Computed values

crystal & space group & case & theory & remark & result & experiment \\
\hline
Zr$_{2}$AlIn & I4/mmm & at the lattice parameters of Zr$_{2}$ZnIn & HISS & - & calculated band gap 0.00 eV & - \\
Li$_{3}$MoO$_{3}$F$_{3}$ & R3 & +2% equibiaxial strain in (0001), other strain components zero & r2SCAN & - & static dielectric constant 11.0 & - \\
CuPS & Pnma & - & AM05 & - & volume 17.1 Å³/atom & - \\
YNiHgGe2 & I-4m2 & +1.5% biaxial strain in the (001) plane & PBEsol & - & volume 18.4 Å³/atom & - \\
TiIn$_{6}$ & Fm$\bar{3}$m & - & MACE-MPA-0 (machine-learned potential) & - & formation energy -0.03 eV/atom & - \\
PoTeCl2 & C2/m & - & LDA & - & volume 27.5 Å³/atom & - \\
Zn2STe & P3m1 & +1.2% biaxial strain in the (11-20) plane & r2SCAN & - & calculated band gap 0.58 eV & unstrained ZnS0.5Te0.5 (alloy): band gap 2.36 eV \\
MnHfO$_{3}$ & R$\bar{3}$ & - & MACE-MPA-0 (machine-learned potential) & without LO-TO splitting & highest zone-center phonon frequency 595 cm-1 & - \\
ZrNi$_{2}$Ge & P6$_{3}$/mmc & - & GAM & - & volume 14.5 Å³/atom & - \\
Sn7C & Pmm2 & -0.75% uniaxial strain along [001] & HSE06 & - & volume 29.2 Å³/atom & - \\
In$_{5}$NAs$_{3}$Sb & R3m & at 1 gigapascals & r2SCAN & - & lattice constant a 4.196 Å; lattice constant c 52.19 Å; density 5.850 g/cm³; mean distance to the nearest neighbour 2.507 Å; shortest distance from As to its first shell of neighbours 2.590 Å; longest distance from As to its first shell of neighbours 2.654 Å & - \\
Ta3V2CN4 & P3m1 & - & PBEsol+DMFT & - & calculated band gap 0.00 eV & - \\
LaInAl & P63/mmc & - & optPBE-vdW & - & shear modulus (Hill average) 40.01 GPa; Young's modulus (Hill average) 97.24 GPa; elastic constant C11 118.9 GPa; elastic constant C12 30.39 GPa; elastic constant C13 40.50 GPa; elastic constant C33 66.37 GPa & - \\
CuMg$_{2}$AlS$_{4}$ & I$\bar{4}$ & - & r2SCAN+D4 & - & volume 20.2 Å³/atom & - \\
ScTiInAl & I4/mmm & - & r2SCAN & - & lowest optical phonon at the zone centre (negative if imaginary) 108.8 cm⁻¹ & - \\
HfZrRu2Sb2 & P-4m2 & +1.2% uniaxial strain along [110] & MACE-MPA-0 (machine-learned potential) & - & lowest optical phonon at the zone centre (negative if imaginary) 92.92 cm⁻¹ & - \\
PdAu$_{3}$ & I4/mmm & - & PBEsol & - & phonon-limited resistivity at 300 K 2.1 μΩ cm & - \\
BaSrTlTaO$_{6}$ & F$\bar{4}$3m & - & HSE06 & - & calculated band gap 4.27 eV & - \\
InGa3PAs3 & Pmm2 & - & vdW-DF3-opt1 & - & volume 23.5 Å³/atom & - \\
CdZn$_{4}$Se$_{4}$Te & R3m & -0.8% equibiaxial strain in (11$\bar{2}$0) & r2SCAN & - & energy relative to the unstrained cell 1.095 meV/atom; mean in-plane stress, positive in tension -0.879 GPa & - \\
LaCu$_{4}$Pd & F$\bar{4}$3m & at the lattice parameters of LaPt$_{4}$Pd & PBEsol & - & density of states within about 0.2 eV of the Fermi level 0.716 states/eV per atom; Drude plasma energy (mean over directions) 3.840 eV; resistivity times mean free path, ρλ (mean over directions) 13.42 10⁻¹⁶ Ω m² & - \\
CuAl2-type Ta$_{2}$Ni & - & - & PBEsol & - & density of states within about 0.4 eV of the Fermi level 0.910 states/eV per atom & - \\
Ti$_{2}$N$_{2}$O & Fmmm & - & r2SCAN+D3(BJ)-ATM & - & volume 14.0 Å³/atom & - \\
NiAs-type AuSn & - & - & PBEsol & - & density of states within about 0.2 eV of the Fermi level 0.321 states/eV per atom; mean Fermi velocity 11.41 10⁵ m/s & - \\